First-principles data

## V_O defect in amorphous In-Si-Zn oxide, In/Si/Zn = 3/1/2
DD-PBE0 results
remark: a learned potential made the glass; leaves out levels buried in the valence band; some of its traps are shallow in r2SCAN, and may ionise in a larger cell
standard deviation over sites of the filled Kohn-Sham defect level (charge 0): 0.40 eV

## substitutional hydrogen on an oxygen site, H_O, in amorphous indium tungsten zinc oxide (In:W:Zn = 3:1:2)
r2SCAN meta-GGA results
remark: a learned potential made the glass; not checked against measurements; leaves out levels buried in the valence band
standard deviation over sites of the filled Kohn-Sham defect level (charge -1): 0.29 eV